The etch step (*Si)2(*SiF)Si• + CHF3(g) → (*Si)2(*SiF)SiF + CHF2(g) (the dangling bond taking F from CHF3) on Si(100)-(2×1) passivated with one F per dimer atom (two per dimer) (cell area 1.18 nm²) was studied in HSE06-D3(BJ)//r2SCAN+rVV10 with a CCSD(T) cluster correction (remark: not checked against measurements), where its adsorption energy before reaction (negative if bound) equals -0.22 eV, its reaction energy (from the separated reactants to the separated products) equals -0.21 eV, its reaction energy (from the separated reactants to the adsorbed products, before desorption) equals -0.45 eV and its desorption energy of the gaseous product equals 0.24 eV.

Within DFT-HSE06, nitrogen incorporated in place of oxygen in an amorphous In-Zn-O network (In-to-Zn ratio of 1 to 5) (O site, pre-defect bonds 2.08/2.08 Å to Zn and 2.20/2.31 Å to In, E<sub>F</sub> = E<sub>C</sub>, vs. ½N<sub>2</sub> and ½O<sub>2</sub>) (remark: a learned potential made the glass; not checked against measurements, and a related check on crystals missed; a single hole may be bound too weakly; one site in one model) is found to have a formation energy (charge 0) of 4.69 eV.

Within RPBE//rev-vdW-DF2, CCCHCC* → CHCC* + C2* on Al-terminated θ-CuAl<sub>2</sub>(001) (remark: not checked against measurements; the surface itself rearranges) is found to have a reaction energy (each species adsorbed separately) of 0.15 eV.

Within ωB97M-V/C-PCM//B3LYP-D4, the aqueous cleavage of the Sn-O bond of Sn(OH)3-OSn(OH)3 (a cluster model of SnO2) by OH⁻ (2 further explicit waters, etchant at 1 mol/L, hydrolysis) (remark: this method missed its lab check; the metal has fewer neighbors than in many solids, so may react far more easily than its film; the metal may hold too few waters; ωB97M-V's barriers on metals are below measured ones; forms with a further bridge, which can be much lower, were left out) is found to have a Gibbs energy barrier at 25 °C (largest rise from the reactants or any minimum reached first) of 49.6 kJ/mol and a log10 of the Eyring rate per bond in s⁻¹ (25 °C, 1 mol/L of etchant) of 4.1.

Within scalar-relativistic LDA, a two-atom system of uncharged Mn and Ga in free space (lowest-energy electronic solution found, head-on encounter, energy as E<sub>CM</sub>) (remark: not checked against measurements) is found to have a distance of closest approach (at 1 eV) of 1.755 Å, a distance of closest approach (at 3 eV) of 1.649 Å, a distance of closest approach (at 10 eV) of 1.458 Å, a distance of closest approach (at 30 eV) of 1.239 Å, a distance of closest approach (at 100 eV) of 0.979 Å and a distance of closest approach (at 300 eV) of 0.751 Å.

Within DFT-r2SCAN, Al substituting for Si at the coincidence interface of C54 TiSi2(001) with Ru(0001) (solute coverage of one atom per 0.79 nm², 1 surface cells matched to 3, twisted by 29.9°, Ru under 2% and 1.4% strain, shortest axis taken as a and longest as c) (remark: not checked against measurements; an idealized interface, with no sites tried inside the Ru) is found to have a segregation energy from a substitutional site in bulk TiSi2 (negative if bound) (most stable site) of -0.27 eV.

Within DFT-r2SCAN, the 108 O atoms in indium gallium oxide (amorphous, 1 In per 1 Ga) (quenched sample no. 1, free of defects) (remark: not checked against measurements; a learned potential made the glass) is found to have a mean initial-state O 1s binding-energy shift (of the 8 bonded to 3 Ga, relative to the mean of all) of 0.11 eV, a mean initial-state O 1s binding-energy shift (of the 26 bonded to 2 In and 1 Ga, relative to the mean of all) of -0.27 eV, a mean initial-state O 1s binding-energy shift (of the 13 bonded to 2 In and 2 Ga, relative to the mean of all) of 0.25 eV, a mean initial-state O 1s binding-energy shift (of the 5 bonded to 3 In, relative to the mean of all) of -0.36 eV, a mean initial-state O 1s binding-energy shift (of the 18 bonded to 3 In and 1 Ga, relative to the mean of all) of 0.22 eV and a mean initial-state O 1s binding-energy shift (of the 6 bonded to 4 In, relative to the mean of all) of 0.20 eV.

Within PBEsol ΔSCF on r2SCAN+rVV10 geometries, a C atom (in C5H9N2, which has no bond to the surface; bonded to H and 2 N) of reacted 1,3-dimethylimidazol-2-ylidene (turned into C5H9N2 (with H from the slab, with no bond to the surface)) on Si<sub>0.5</sub>Ge<sub>0.5</sub>(100)(2×1) surface with one hydrogen atom bonded to each end of every dimer (areal coverage of 0.82 per square nanometer) (remark: not checked against measurements; one random arrangement of the alloy; other products may be lower; a charge-transfer final state, so the main line may lie higher) is found to have a core-level C 1s binding-energy shift (relative to C bonded to 2 N in gaseous IMe) of 0.96 eV.